Simulation summary

r²SCAN run on amorphous Ga-Zn mixed oxide with a molar Ga-to-Zn ratio of 1:2, Zn atom (bonded to 4 O; 2.37 Å from the defect) at an O vacancy (charge 0; the missing O was bonded to 1 Ga and 3 Zn; nearest metals Ga at 1.4 Å, Zn at 2.0 Å, Zn at 2.4 Å, Zn at 2.5 Å and Ga at 3.4 Å) (remark: such values missed their lab check; a learned potential made the glass; includes a lasting rearrangement of the glass) finished: zinc-67 quadrupolar coupling C_Q = 24.0 MHz, electric-field-gradient (EFG) asymmetry η = 0.58
rev-vdW-DF2 run on SiO₂(101) (α-cristobalite, 4.9 single silanols/nm²), band of the Si-O stretch of O bonded to Ru and Si (one mode per cell) at the reacting site after the step O-H* + RuCp2 → O-Ru(C5H5)* + CpH, 1.6 nm² surface cell (remark: such values missed their lab check in r2SCAN+rVV10; the product may have lower forms) finished: harmonic vibrational frequency = 981 cm^-1
HSE06 run on H atom in an interstitial position near the boundary between orthorhombic HfO₂(100) and amorphous Al₂O₃, d = 3.5 Å from interface 1 into a-Al₂O₃, bonding: 1 O (q = +1), 2 Al (q = -1) (remark: one site in one model; a metastable level; this method missed its lab check; includes rebonding) finished: vertical level for charge 0 → -1 above the VBM of orthorhombic HfO₂ = 5.14 eV, relaxation energy after the vertical transition from charge 0 to -1 = 2.68 eV, vertical level for charge -1 → 0 above the VBM of orthorhombic HfO₂ = 0.44 eV, relaxation energy after the vertical transition from charge -1 to 0 = 2.02 eV, configuration coordinate displacement ΔQ for the 0/-1 transition = 5.7 amu^½ Å
HSE06 run on N dangling bond backed by three Ga, with the N replaced by S, near the SiO₂/polar GaN interfaces, 1.1 Å deep in GaN, interface 2, N-face (000-1) GaN/SiO₂ (remark: one site in one model; a metastable level; the carrier is trapped on other atoms nearby; this method missed its lab check) finished: (+1/0) charge transition level above the VBM of GaN = 0.44 eV
TASK on r²SCAN+rVV10 geometries run on a shorted capacitor of polar (Pca21) Hf0.5Zr0.5O2 (001) on Ti-ended TiN(111) and under Ir(111), 8 cation planes thick, ordered alloy, rock-salt TiN and fcc Ir strained to fit the film, abrupt single-domain model, polarization counted from cubic fluorite, at the bottom electrode (remark: the same calculation in r2SCAN+rVV10 missed its lab check; the top electrode is strained by up to 6.9%; includes any change in the interface's bonding) finished: change in the interfacial barrier EC − EF on ferroelectric switching (P away from minus toward the electrode) = 0.80 eV
optB86b-vdW on r²SCAN geometries run on hexagonal Ti₂AlC [P6₃/mmc], Al-site Mg (Mg_Al) (remark: not checked against measurements) finished: Mg impurity formation energy, referenced to bulk Mg and bulk Al = 1.24 eV
r²SCAN+rVV10 run on pristine (0001) facet of α-phase Al₂O₃, In atom (bonded to 3 Cl, and to 3 O of the surface) of intact adsorbed InCl3, coverage = 0.73/nm2 finished: indium–chlorine bond length = 2.51 angstrom, In(adsorbate)-O(surface) bond distance = 2.18 angstrom, vertical offset Δz from the highest non-H atom of the pre-adsorption surface = 1.5 angstrom
PBEsol at r²SCAN's lattice run on w-AlN, pair made of N-site C and the H interstitial (C_N–Hᵢ), charge +4, C1 symmetry, local vibrational mode: the highest of 4, mainly a stretch of C-H (remark: the structure may be metastable in r2SCAN) finished: harmonic frequency = 3052 cm^-1
PBEsol on HSE06 geometries run on HfO2 [Pca21], Al on Hf's site next to N on O's site, charge -1, spin 1/2, on the O site with 3 Hf at a mean 2.10 Å, about C1 symmetry, nucleus: N with 1 Al at 1.97 Å and 2 Hf at 2.22 to 2.23 Å, part of the defect and with the most spin (remark: the electron may be partly the host's own) finished: isotropic part of the nitrogen-14 hyperfine tensor = 18.4 MHz, ¹⁴N anisotropic hyperfine constant b (A∥ = a + 2b) = 34.8 MHz, quadrupolar coupling constant CQ for nitrogen-14 = 5.39 MHz, net unpaired spin inside the atomic Voronoi polyhedron = 0.797 electrons
r²SCAN with semicore states run on amorphous oxide with a metal composition of In:Ga:Zn = 3:1:1, O atom (bonded to 2 In, 1 Ga and 1 Zn at 1.94 to 2.21 Å), pristine structure from quench run 5 (remark: such values missed their lab check; a learned potential made the glass; the sign means little, as η is near 1) finished: ¹⁷O quadrupolar coupling constant C_Q = 1.70 MHz
PBEsol on r²SCAN+rVV10 geometries run on shorted PbZr₀.₅Ti₀.₅O₃-based FeCAP (P4mm phase, (001) orientation) with Au(001) electrodes, 17 cation planes thick, ending in PbO, ordered alloy, fcc Au strained to fit the film, abrupt single-domain model (remark: the same calculation in HSE06 missed its lab check) finished: conduction-band offset from the electrode Fermi level (P away from the interface) = 1.93 eV, n-type Schottky barrier with polarisation pointing towards the interface = 0.84 eV, EF − EV at the interface that the polarisation points away from = 0.49 eV, EF − EV at the interface that the polarisation points towards = 1.57 eV
r²SCAN molecular dynamics run on pristine tungsten (100) surface, recoil ejection of W from the surface, 25° off-normal (outward) kick at a random open azimuth to the topmost W with 9 W-W bonds to the surface, 13.4 eV, one trajectory, 0.80 nm² cell, 0 K finished: normal component of the W kinetic energy after 153.09 fs = 1.74 eV, normal component of the W kinetic energy after 194.86 fs = 1.04 eV, normal component of the W kinetic energy after 251.62 fs = 0.61 eV, normal component of the W kinetic energy after 319.02 fs = 0.42 eV
r²SCAN run on C substituting for O near the a-HfO₂/a-InGaZnO₄ interface, a-InGaZnO₄ side of interface 1, d = 6.7 Å (remark: one site in one model; one charge is only metastable; a nearby site is lower; a lower state of another sort isn't counted; includes a wider rearrangement of the stack; the same calculation in HSE06 missed its lab check) finished: ε(+4/+3) − E_VBM, a-InGaZnO₄ = 2.80 eV
RPBE//rev-vdW-DF2 run on HF adsorbed on the Si-terminated TaSi₂(10-12) surface pre-covered by 19.6 F nm⁻², supercell area of 1.53 nm² (remark: the same calculation in rev-vdW-DF2 missed its lab check on clean surfaces; the surface itself rearranges; the layer rearranges into a lower form than its reference; the layer has a lower arrangement that the search missed; may include a further rebuilding of the surface; it binds differently on the clean surface) finished: change in adsorption energy relative to the clean surface (positive = weaker binding) = 0.00 eV
r²SCAN on HSE06 geometries run on wurtzite GaN [P63mc], F on N's site next to Fe on Ga's site, charge +1, spin 2, about Cs symmetry, nucleus: Ga with 4 N at 1.94 to 1.95 Å, 3.01 Å from the atom with the most spin, mean of 2 alike (remark: the isotropic part lacks core polarization; in a test radical the isotropic part was over 25% off the all-electron value) finished: isotropic hyperfine parameter a(⁶⁹Ga) = 9.69 MHz, ⁶⁹Ga anisotropic hyperfine parameter b (A∥ = a + 2b) = 0.94 MHz
PBEsol with a finer k-mesh on r²SCAN+rVV10 geometries run on a shorted capacitor of polar (Pca21) Hf0.5Zr0.5O2 (001) between W(110) electrodes, 8 cation planes thick, ordered alloy, bcc W strained to fit the film, abrupt single-domain model, polarization counted from cubic fluorite, with Sr in place of all the outermost cations and 1 O removed for each outermost cation at its top interface, at the top electrode (remark: the same calculation in r2SCAN+rVV10 missed its lab check; includes any change in the interface's bonding) finished: change in the interfacial barrier EC − EF on ferroelectric switching (P away from minus toward the electrode) = -1.43 eV
DD-RSH-CAM run on Mg3CdTe4 [P-43m], W on Cd's site, an ordered alloy finished: luminescence band width at 300 K for capture of an electron by the defect with charge +1 = 0.32 eV
r²SCAN run on cubic GaP [F-43m], Ni on Ga's site at the P core of the 30° Shockley partial, Burgers vector 1/6⟨112⟩, line along ⟨110⟩, glide plane (111), core structure: glide set, with its core atoms paired along the line, one defect per 15.4 Å of line (remark: this method missed its lab check in Si; includes the potential of a charged line, which depends on the cell) finished: defect–dislocation interaction energy, attraction counted as positive, Fermi energy 0.29 eV above the valence band edge = 0.61 eV, defect–dislocation interaction energy, attraction counted as positive, Fermi energy 1 eV above the valence band edge = 0.79 eV
HSE06 run on H interstitial near the interfaces of a Hf₀.₅Zr₀.₅O₂/SiO₂/Si(001) gate stack, at 1.7 Å from interface 2 into a-SiO₂ (first a-SiO₂/Hf₀.₅Zr₀.₅O₂ interface), q = +1: bonded to 1 O, q = -1: bonded to 2 Hf (remark: one site in one model; one charge is only metastable; its depth differs with its charge; this method missed its lab check; includes rebonding) finished: configuration coordinate displacement ΔQ for the 0/-1 transition = 8.8 amu^½ Å
r²SCAN run on amorphous Ga-Zn mixed oxide with a molar Ga-to-Zn ratio of 1:1, O atom (neighbours Ga at 1.86 Å (which has 4 O), Ga at 1.88 Å (4 O), Ga at 1.99 Å (5 O)), pristine structure from quench run 6 (remark: not checked against measurements; a learned potential made the glass) finished: initial-state O 1s core-level shift (CLS) from the mean O binding energy in the defect-free film = 0.23 eV
PBE0-D3(BJ)//ωB97X-D3(BJ) run on PtCl₂(CO)₂ + In(CH₃)₃ → Pt(CH₃)Cl(CO)₂ + In(CH₃)₂Cl (gas-phase ligand exchange) (remark: not checked against measurements) finished: heat of reaction ΔH at 298 K = -98.0 kJ/mol
rev-vdW-DF2 run on CH3 adsorbed on Al/Sc-terminated Al3Sc(111) precovered with 8.6 Cl per nm², 1.16 nm² cell finished: Bader charge on the adsorbate (net) = -0.68 e, adsorption-induced work function shift Δφ = -0.13 eV, highest harmonic vibrational frequency of the adsorbate = 3047 cm^-1
r²SCAN+rVV10 run on otherwise H-covered 3C-SiC(001)-2×1, reaction SiHCl3(g) → SiCl3* + H* (dissociative adsorption) at the two atoms of one dimer (bare Si and bare Si), 1.52 nm² cell finished: ΔZPE‡ (transition state minus adsorbed state) = -0.04 eV, change in the transition-state energy on including ZPE, versus separated reactants = -0.02 eV, ZPE(adsorbed state before reaction) − ZPE(separated reactants) = 0.02 eV, ΔE_ZPE of the product state, referenced to the separated reactants = 0.05 eV
LAK on r²SCAN geometries run on amorphous oxide with a metal composition of In:Ga:Zn = 1:3:6, O atom (bonded to 1 In and 3 Zn; 3.92 Å from the defect) at interstitial H (charge -1; as H on metal; nearest metals Zn at 1.6 Å, Zn at 1.9 Å, Zn at 2.7 Å, Ga at 2.9 Å and Zn at 3.3 Å) (remark: such values missed their lab check; a learned potential made the glass; usually not the lowest form at this charge; includes a lasting rearrangement of the glass) finished: ¹⁷O quadrupolar coupling constant C_Q = 2.82 MHz